compound, space group, method, calculated band gap [eV]
Ag₈Hf₄TaO₄(PO₄)₇, "P1, no. 1", r2SCANh, 3.46